{"compound": "the reaction AlClI2* → AlI2* + Cl* on Al/Ni-terminated NiAl(110)", "method": "RPBE//rev-vdW-DF2", "ETS − E(gas-phase reactant) [eV]": -0.38}
{"compound": "the reaction Rh(C2H4)2(Cp)* → Rh(cyclo[CCHCHCHCH])(C2H4)2* + H* on Rh(111) precovered with 5.7 NH per nm²", "system": "1.57 nm² cell", "method": "optB88-vdW//rev-vdW-DF2", "remark": "the same calculation in rev-vdW-DF2 missed its lab check on clean surfaces' barriers; any barrier to entering the layer is left out", "ETS − E(gas-phase reactant) [eV]": -0.05}
{"compound": "transfer of one Cl atom from SiCl3N(C(CH3)(NCH(CH3)2))(CH(CH3)2)* to the Si-terminated CoSi2(111) surface, leaving SiCl2N(C(CH3)(NCH(CH3)2))(CH(CH3)2)*", "method": "optB88-vdW//rev-vdW-DF2", "remark": "the same calculation in rev-vdW-DF2 missed its lab check", "ETS − E(gas-phase reactant) [eV]": 0.58}
{"compound": "dissociation of adsorbed MoO2Cl2 into adsorbed MoOCl2 and O on Cl-covered, Si-terminated tetragonal MoSi2(112) (4.8 Cl nm⁻²)", "system": "surface cell area 1.24 nm²", "method": "optB88-vdW//rev-vdW-DF2", "remark": "the same calculation in rev-vdW-DF2 missed its lab check on clean surfaces' barriers; the saddle has no imaginary mode on a rigid slab; the surface itself rearranges; the layer rearranges into a higher form than its reference, and a lower one may exist", "ETS − E(gas-phase reactant) [eV]": -1.86, "ETS(covered) − ETS(clean), both relative to the gas phase [eV]": 0.69}
{"compound": "cleavage of iodine from surface-bound SiClI3, with SiClI2 and I both staying adsorbed, on TaSi2(10-12) terminated by silicon", "method": "RPBE//rev-vdW-DF2", "ETS − E(gas-phase reactant) [eV]": 0.56}
{"compound": "splitting of AlH(CH3)2* into AlH(CH3)* and CH3* on the aluminum-terminated (001) face of theta-CuAl2 after preadsorption of 21.9 copper atoms per square nanometer", "system": "surface cell area 1.46 nm²", "method": "optB88-vdW//rev-vdW-DF2", "remark": "the same calculation in rev-vdW-DF2 missed its lab check on clean surfaces' barriers; the layer has a lower arrangement that the search missed; the surface itself rearranges; counts from the reactant's rearranged layer; the top may be too high, as its layer is in a higher form than the reactant's; the layer is metastable; the top lies below the separated reactants or products", "ETS − E(gas-phase reactant) [eV]": -1.55, "ETS(covered) − ETS(clean), both relative to the gas phase [eV]": -0.20}
{"compound": "the reaction Ru(C6H6)(tmm)* → Ru(CH2C(CH)CH2)(C6H6)* + H* on Ru(0001) precovered with 12.6 O per nm²", "system": "1.59 nm² cell, tmm: trimethylenemethane", "method": "r²SCAN+rVV10//rev-vdW-DF2", "remark": "the same calculation in rev-vdW-DF2 missed its lab check on clean surfaces' barriers; the barrier may be too low, as DFT didn't follow the whole path; any barrier to entering the layer is left out", "ETS − E(gas-phase reactant) [eV]": -0.41}
{"compound": "the reaction HCOOH* → COOH* + H* on Mo(110) precovered with 7.1 F per nm²", "system": "1.12 nm² cell", "method": "optB88-vdW//rev-vdW-DF2", "remark": "the same calculation in rev-vdW-DF2 missed its lab check on clean surfaces' barriers; the barrier may be too high, as the path starts above the reactants' lowest state; the layer rearranges into a higher form than its reference, and a lower one may exist; any barrier to entering the layer is left out", "ETS − E(gas-phase reactant) [eV]": -0.74}
{"compound": "CH3CHCH2* → CH3CCH2* + H* on N/Ti-terminated TiN(100)", "method": "RPBE//rev-vdW-DF2", "ETS − E(gas-phase reactant) [eV]": 1.72}
{"compound": "SiCl2N(C(CH3)(NCH3))(CH3)* + Cl* formation from SiCl3N(C(CH3)(NCH3))(CH3)* on (100)-oriented, Co/Si-terminated CoSi", "method": "r²SCAN+rVV10//rev-vdW-DF2", "remark": "the same calculation in rev-vdW-DF2 missed its lab check; DFT didn't follow the whole path; the slab's lower magnetic state isn't used", "ETS − E(gas-phase reactant) [eV]": -1.27}
{"compound": "the reaction BH2OC(CF3)(CHC(CF3)(O))* → BHOC(CF3)(CHC(CF3)(O))* + H* on Ir(211)", "method": "rev-vdW-DF2", "remark": "this method missed its lab check; the barrier may be far too high, as the path may not begin at the reactant's lowest pose", "ETS − E(gas-phase reactant) [eV]": -2.30}
{"compound": "reaction HCl* → Cl* + H* on Ni/Si-terminated NiSi(111) precovered with 3.5 Cl per nm²", "system": "surface cell area 1.16 nm²", "method": "RPBE//rev-vdW-DF2", "ETS − E(gas-phase reactant) [eV]": 0.60, "ETS(covered) − ETS(clean), both relative to the gas phase [eV]": 0.42}